Ga2IrLa6 (space group No. 38) was studied in DFT (r2SCAN), where its stiffness coefficient c11 equals 76.1 GPa, its stiffness coefficient c12 equals 37.2 GPa, its stiffness coefficient c13 equals 41.0 GPa, its stiffness coefficient c22 equals 58.4 GPa, its stiffness coefficient c23 equals 49.3 GPa and its stiffness coefficient c33 equals 66.9 GPa. ScY2CaSe4 (space group No. 10) was studied in DFT (r2SCAN), where its stiffness coefficient c46 equals 24.1 GPa. Cd3Ba4Li2P6 (space group No. 63) was studied in r2SCAN+rVV10, where its stiffness coefficient c44 equals 32.2 GPa, its stiffness coefficient c55 equals 37.2 GPa and its stiffness coefficient c66 equals 42.8 GPa. Within DFT (r2SCAN), Ag4TeS5 (space group No. 87) is found to have a stiffness coefficient c11 of 92.1 GPa, a stiffness coefficient c12 of 50.7 GPa, a stiffness coefficient c13 of 57.7 GPa, a stiffness coefficient c33 of 162 GPa, a stiffness coefficient c44 of 20.6 GPa and a stiffness coefficient c66 of 19.2 GPa. Within DFT (r2SCAN), Hf2ZrZn3 (space group P4/mmm) is found to have a stiffness coefficient c11 of 159 GPa, a stiffness coefficient c12 of 103 GPa, a stiffness coefficient c13 of 104 GPa, a stiffness coefficient c33 of 158 GPa, a stiffness coefficient c44 of 86.1 GPa and a stiffness coefficient c66 of 85.6 GPa. InSiTe3 (space group C2/m) was studied in r2SCAN+rVV10, where its stiffness coefficient c11 equals 81.2 GPa, its stiffness coefficient c12 equals 24.3 GPa, its stiffness coefficient c13 equals 7.3 GPa, its stiffness coefficient c22 equals 80.8 GPa, its stiffness coefficient c23 equals 7.5 GPa and its stiffness coefficient c33 equals 29.7 GPa. Within DFT (r2SCAN), La3CaS4 (space group No. 65) is found to have a stiffness coefficient c11 of 134 GPa, a stiffness coefficient c12 of 24.5 GPa, a stiffness coefficient c13 of 76.7 GPa, a stiffness coefficient c22 of 184 GPa, a stiffness coefficient c23 of 23.8 GPa and a stiffness coefficient c33 of 132 GPa. Within DFT (r2SCAN), Ni2TiHf (space group No. 11) is found to have a stiffness coefficient c11 of 230 GPa, a stiffness coefficient c12 of 132 GPa, a stiffness coefficient c13 of 130 GPa, a stiffness coefficient c22 of 238 GPa, a stiffness coefficient c23 of 144 GPa and a stiffness coefficient c33 of 196 GPa. CoRh2GeO6 (space group R3) was studied in r2SCAN+U, where its stiffness coefficient c15 equals 1.9 GPa. Within r2SCAN+rVV10, PaSc2Rb2S6 (space group No. 12) is found to have a stiffness coefficient c11 of 87.9 GPa, a stiffness coefficient c12 of 27.2 GPa, a stiffness coefficient c13 of 18.0 GPa, a stiffness coefficient c22 of 91.1 GPa, a stiffness coefficient c23 of 20.7 GPa and a stiffness coefficient c33 of 63.8 GPa. Zn2Ni9Fe (space group No. 123) was studied in DFT (r2SCAN), where its stiffness coefficient c11 equals 259 GPa, its stiffness coefficient c12 equals 166 GPa, its stiffness coefficient c13 equals 167 GPa, its stiffness coefficient c33 equals 256 GPa, its stiffness coefficient c44 equals 131 GPa and its stiffness coefficient c66 equals 132 GPa. Y3ZrZn4 (space group P4/mmm) was studied in DFT (r2SCAN), where its stiffness coefficient c11 equals 101 GPa, its stiffness coefficient c12 equals 57.5 GPa, its stiffness coefficient c13 equals 61.0 GPa, its stiffness coefficient c33 equals 105 GPa, its stiffness coefficient c44 equals 53.7 GPa and its stiffness coefficient c66 equals 53.7 GPa. Within DFT (r2SCAN), Hg2CdO6Se (space group No. 2) is found to have a stiffness coefficient c24 of -2.5 GPa, a stiffness coefficient c25 of 0.9 GPa, a stiffness coefficient c26 of -0.4 GPa, a stiffness coefficient c34 of -2.9 GPa, a stiffness coefficient c35 of 1.6 GPa and a stiffness coefficient c36 of 5.3 GPa. Within r2SCAN+rVV10, Bi2AuSb2 (space group No. 12) is found to have a stiffness coefficient c46 of 9.4 GPa. ZnBeGe2As4 (space group No. 82) was studied in DFT (r2SCAN), where its stiffness coefficient c11 equals 121 GPa, its stiffness coefficient c12 equals 49.3 GPa, its stiffness coefficient c13 equals 49.0 GPa, its stiffness coefficient c33 equals 123 GPa, its stiffness coefficient c44 equals 63.3 GPa and its stiffness coefficient c66 equals 62.9 GPa. Y5ScSb6 (space group C2/m) was studied in r2SCAN+rVV10, where its stiffness coefficient c44 equals 55.9 GPa, its stiffness coefficient c55 equals 55.8 GPa, its stiffness coefficient c66 equals 41.5 GPa, its stiffness coefficient c15 equals -20.0 GPa, its stiffness coefficient c25 equals 19.9 GPa and its stiffness coefficient c35 equals -0.1 GPa. CuHfNS (space group R-3m) was studied in DFT (r2SCAN), where its stiffness coefficient c11 equals 240 GPa, its stiffness coefficient c12 equals 141 GPa, its stiffness coefficient c13 equals 96.4 GPa, its stiffness coefficient c33 equals 234 GPa, its stiffness coefficient c44 equals 70.6 GPa and its stiffness coefficient c14 equals -11.3 GPa. Within r2SCAN+rVV10, GdPSeS3 (space group P21/m) is found to have a stiffness coefficient c46 of 3.7 GPa. PbRb2O2 (space group No. 2) was studied in r2SCAN+rVV10, where its stiffness coefficient c44 equals 10.6 GPa, its stiffness coefficient c55 equals 15.0 GPa, its stiffness coefficient c66 equals 12.3 GPa, its stiffness coefficient c14 equals -0.1 GPa, its stiffness coefficient c15 equals 1.5 GPa and its stiffness coefficient c16 equals -1.7 GPa. ScHfCo2Al4 (space group Amm2) was studied in DFT (r2SCAN), where its stiffness coefficient c11 equals 188 GPa, its stiffness coefficient c12 equals 120 GPa, its stiffness coefficient c13 equals 86.2 GPa, its stiffness coefficient c22 equals 207 GPa, its stiffness coefficient c23 equals 80.3 GPa and its stiffness coefficient c33 equals 214 GPa. Y2Ag3SbSe6 (space group C2/m) was studied in DFT (r2SCAN), where its stiffness coefficient c46 equals 9.3 GPa. Within r2SCAN+rVV10, C12H19N3O2 (space group No. 2) is found to have a stiffness coefficient c45 of -0.8 GPa, a stiffness coefficient c46 of -1.5 GPa and a stiffness coefficient c56 of 1.6 GPa. HfNa2Si2O7 (space group No. 2) was studied in DFT (r2SCAN), where its stiffness coefficient c11 equals 168 GPa, its stiffness coefficient c12 equals 52.5 GPa, its stiffness coefficient c13 equals 25.4 GPa, its stiffness coefficient c22 equals 134 GPa, its stiffness coefficient c23 equals 38.0 GPa and its stiffness coefficient c33 equals 166 GPa. Within r2SCAN+U, Ru2CoSr6O12 (space group No. 12) is found to have a stiffness coefficient c44 of 64.4 GPa, a stiffness coefficient c55 of 65.4 GPa, a stiffness coefficient c66 of 69.0 GPa, a stiffness coefficient c15 of -0.1 GPa, a stiffness coefficient c25 of -0.5 GPa and a stiffness coefficient c35 of 0.2 GPa.